Calculated properties

Compound & Space group & System & Functional & Remark & Result \\
\hline
scandium-doped Hf$_{0.5}$Zr$_{0.5}$O$_{2}$ in the polar Pca2_1 phase, Sc on 6.25% of cation sites with compensating V_O on 1.56% of O sites & - & ε$_{xx}$ = ε$_{yy}$ = +3% referred to the polar phase's (111) plane, this phase's own lowest-energy orientation, one SQS realization, Hf$_{15}$Zr$_{15}$Sc$_{2}$O$_{63}$ & HSE06 on r²SCAN+rVV10 geometries & not checked against measurements & relative energy (polar Pca2_1 film = 0) 0.0 meV per formula unit \\
an O vacancy with added 2 H near the interface of amorphous Al2O3 on amorphous InGaZn4O7 & - & 0.1 Å into the amorphous Al2O3 from interface 1 & TASK & one site in one model; shallow levels aren't counted; the passivant doesn't stay bonded at the defect & preferred charge state for a Fermi level at the valence band top of amorphous InGaZn$_{4}$O$_{7}$ 4 e; equilibrium defect charge in the n-type limit, E$_{F}$ = E$_{C}$ of amorphous InGaZn$_{4}$O$_{7}$ 2 e \\
tetragonal (P42/nmc) phase of HfO$_{2}$ doped with Y on 6.25% of cation sites, with 1.56% of the O sites vacant for charge compensation & - & ε$_{xx}$ = ε$_{yy}$ = +2% referred to the polar phase's (111) plane, this phase's own lowest-energy orientation, one SQS realization, Hf$_{30}$Y$_{2}$O$_{63}$ & r²SCAN+rVV10 & not checked against measurements; the tetragonal cell is distorted, and is tetragonal only on average & shortest lattice parameter of the pseudocubic cell 5.092 Å; intermediate pseudocubic lattice constant 5.105 Å; longest pseudocubic axis 5.204 Å \\
amorphous InGaZnO4 of low density (5.24 g/cm³) & - & O atom (bonded to 2 In and 1 Zn at 2.00 to 2.05 Å), defect-free, quenched sample 2 & LAK on r²SCAN geometries & such values missed their lab check; a learned potential made the glass & electric quadrupole coupling constant C_Q of the O-17 nucleus 4.35 MHz \\
bare Co(0001) surface & - & reacted HCl (split into Cl (on Co) and H (on Co)), coverage 1.19 × 10¹⁴ cm⁻² & r²SCAN on r²SCAN+rVV10 geometries & other products may be lower & Φ_(surface+adsorbate) 4.98 eV \\
H2S adsorbed on W(110), with half a layer of O in threefold hollows (2×1) & - & coverage 0.88 per nm², intact & RPBE & at best metastable, as a reacted form is lower in r2SCAN+rVV10 & shortest S-W bond length between adsorbate and surface 2.64 Å \\
P/θ-CuAl$_{2}$(001) adlayer system with atomic P on the Al termination & - & 1.46 nm² surface supercell & rev-vdW-DF2 & the surface itself rearranges; at best metastable in rev-vdW-DF2; may be far too high, as forms that rebuild the surface were set aside & electron work function at a surface coverage of 14.4 nm⁻² 5.08 eV \\
monoclinic HfO2 & P21/c & Sn on Hf's site, net spin 0 μB at charge 0 and 1 μB at charge -1 & r2SCAN & one charge is never the lowest (negative U) & generalized coordinate change ΔQ, charge states 0/-1 1.90 amu^½ Å; maximum atomic displacement between charge states 0 and -1 0.17 Å \\
bare TiN(100) surface & - & N atom (bonded to 2 C and Hf) of intact adsorbed Hf(NMe2)4, coverage 0.86 × 10¹⁴ cm⁻² & RPBE ΔSCF on r²SCAN+rVV10 geometries & its lab check passed, but had no case like this; the hole is probably overscreened in this small cell; a charge-transfer final state, so the main line may lie higher & E$_{B}$(N 1s) (E$_{F}$ = 0, calibrated to one experimental line) 398.84 eV; N 1s BE shift from the substrate signal 1.62 eV \\
Ta(NH)F$_{4}$ adsorbed on the nitrogen-terminated (10$\bar{1}$1) face of epsilon-phase TaN & - & - & rev-vdW-DF2 & some starts fell apart, so it may be short-lived & N–H bond length in the adsorbate 1.03 Å \\
cyclic CH(O)CHCHCHCH adsorbed on the Ir(111) surface & - & - & rev-vdW-DF2 & - & total net Bader charge summed over the adsorbate atoms -0.52 e; work function change upon adsorption at one adsorbate per 1.03 nm² -0.80 eV; maximum harmonic vibrational wavenumber of the adsorbate 3087 cm^-1 \\
EtSH adsorbed on β-Si3N4(0001) with 6.0 NH2 and 6.0 NH per nm² & - & coverage 0.67 × 10¹⁴ cm⁻², molecular state & rev-vdW-DF2//r²SCAN+rVV10 & not checked against measurements & E$_{ad}$ (negative values indicate attraction to the surface) -0.38 eV \\
gas-phase reaction NbF4(NEtMe) → NbF4 + NEtMe & - & - & a collision-limit estimate on PBE0-D3(BJ) & not checked against measurements & upper bound on log10(k∞/s⁻¹) at 200 °C -12.3; upper bound on log10(k∞/s⁻¹) at 300 °C -6.7; upper bound on log10(k∞/s⁻¹) at 400 °C -2.8 \\
OH-terminated amorphous SiO$_{2}$ (4.1 OH nm⁻²) & - & band of the C-H stretch of CH bonded to two C (5 modes per cell) at the reacting site after the step O-H* + SiPh(OMe)3 → O-SiPh(OMe)2* + MeOH, 1.5 nm² supercell & PBEsol & one small patch, and a learned potential made the glass; the product may have lower forms & average length of the bonds undergoing the stretching vibration 1.096 Å \\
NiAl(110) + 8.7 F/nm² (adsorbed on the bare surface) & - & reaction F(g) → F(surface), surface unit cell of 0.92 nm² & RPBE//r²SCAN+rVV10 & r2SCAN+rVV10 missed its lab check; a rebuilt layer, which a real surface needn't reach & coverage-averaged reaction energy, 0 → this coverage -4.79 eV \\
ligand-transfer intermediate in the gas-phase reaction Rh(CH$_{2}$CHCH$_{2}$)(CO)$_{2}$ + SiH$_{2}$Cl$_{2}$ → RhCl(CO)$_{2}$ + SiH$_{2}$ClCH$_{2}$CHCH$_{2}$ & - & singlet state, reacting bonds present: old Rh–C and new Rh–Cl only & PBE0-D3(BJ)//ωB97X-D3(BJ) & not checked against measurements & ΔH(298 K) relative to separated reactants 19.8 kJ/mol \\